| Crystal | Theory | Remark | Result |
|---|---|---|---|
| isolated Ni adatom on Ag(111) under 3% biaxial compressive strain | PBEsol | not checked against measurements | adatom migration barrier for hopping in the most favourable direction 0.054 eV |
| Fe/1T-ZrS₂ monolayer (single adatom) | PBEsol | the same calculation in r2SCAN+rVV10 missed its lab check on barriers | adatom migration barrier for hopping in the most favourable direction 1.468 eV |
| one adsorbed Cr atom on an W(110) substrate | PBEsol | the same calculation in r2SCAN+rVV10 missed its lab check on barriers; functionals disagree on its spin | adatom migration barrier for hopping in the most favourable direction 0.524 eV |
| single Ge adatom on Si(100)-(2×1):H (1 H per Si dimer atom) | r²SCAN+rVV10 | this method missed its lab check on barriers | adatom migration barrier for hopping in the most favourable direction 1.155 eV; second-lowest directional hopping barrier for surface diffusion 1.299 eV |
| one adsorbed H atom on an Ru(101̄0) substrate | r²SCAN+rVV10 | this method missed its lab check on barriers; the slab's magnetism may be an artefact | adatom migration barrier for hopping in the most favourable direction 0.157 eV |
| lone Pb adatom on the bare (001) facet of tetragonal W₂N (isotypic with β-Mo₂N) | rev-vdW-DF2 | the same calculation in r2SCAN+rVV10 missed its lab check on barriers; the surface is metastable, as it has a lower form | adatom migration barrier for hopping in the most favourable direction 0.976 eV |
| isolated W adatom on Pt(111) under 3% biaxial compressive strain | RPBE | not checked against measurements | adatom migration barrier for hopping in the most favourable direction 0.158 eV; E_exch, barrier for swapping with a top-layer atom 0.663 eV |
| one adsorbed Sn atom on an Fe(100) substrate | r²SCAN+rVV10 | this method missed its lab check on barriers | adatom migration barrier for hopping in the most favourable direction 0.962 eV; E_exch, barrier for swapping with a top-layer atom 1.084 eV |
| one adsorbed Bi atom on an Rh(111) substrate | r²SCAN+rVV10 | this method missed its lab check on barriers; the slab's magnetism may be an artefact | adatom migration barrier for hopping in the most favourable direction 0.178 eV |
| a single Cu adatom on Al(111) with Pd in a quarter of its top layer | PBEsol | not checked against measurements; a lower route may have been missed; a lower site may have been missed; the adatom is metastable, as it's lower once it enters or rearranges the surface; the adatom is partly embedded, or the surface buckles under it; probably depends on the cell's size; the added element's arrangement is assumed | adatom migration barrier for hopping in the most favourable direction 0.817 eV |
| one adsorbed S atom on an Pd(111) substrate | r²SCAN+rVV10 | this method missed its lab check on barriers; the slab's magnetism may be an artefact | adatom migration barrier for hopping in the most favourable direction 0.379 eV |
| one adsorbed B atom on an Ir(100) substrate | r²SCAN+rVV10 | this method missed its lab check on barriers | adatom migration barrier for hopping in the most favourable direction 1.744 eV |
| one adsorbed Os atom on an Au(100) substrate | RPBE | the same calculation in r2SCAN+rVV10 missed its lab check on barriers; the adatom is metastable, as it's lower once it enters or rearranges the surface | adatom migration barrier for hopping in the most favourable direction 1.447 eV; E_exch, barrier for swapping with a top-layer atom 0.035 eV |
| single Ru adatom on monolayer WSe₂ under 3% of biaxial tension | r²SCAN+rVV10 | this method missed its lab check on barriers | adatom migration barrier for hopping in the most favourable direction 1.040 eV |
| a single Ti adatom on monolayer h-BN under 1.5% of biaxial tension | r²SCAN+rVV10 | this method missed its lab check on barriers | adatom migration barrier for hopping in the most favourable direction 0.215 eV |
| one adsorbed Ta atom on an Ni(100) substrate | RPBE | the same calculation in r2SCAN+rVV10 missed its lab check on barriers | adatom migration barrier for hopping in the most favourable direction 1.072 eV; E_exch, barrier for swapping with a top-layer atom 0.869 eV |
| single Ni adatom on one-layer MoTe₂ | PBEsol | the same calculation in r2SCAN+rVV10 missed its lab check on barriers; the adatom is metastable, as it's lower once it enters or rearranges the surface; it may sink or react before it hops | adatom migration barrier for hopping in the most favourable direction 1.040 eV |
| single Mo adatom on the Cu(111) surface alloy with 25 at.% Cr in the outermost layer | PBEsol | not checked against measurements; the search for paths was incomplete; a saddle lies slightly off the traced path; a lower route may have been missed; functionals disagree on its spin; the added element's arrangement is assumed | adatom migration barrier for hopping in the most favourable direction 1.346 eV; E_exch, barrier for swapping with a top-layer atom 1.410 eV |